Calculated properties

Task: estimate the PBEsol result for CoPd3Ge2 (P3m1) (on the lattice of CoNi3Ge2).
Answer: mean density of states in a window of roughly ±0.4 eV centred on EF 0.462 states/eV per atom

Task: estimate the r²SCAN result for W2Ti (#63).
Answer: volume 16 Å^3/atom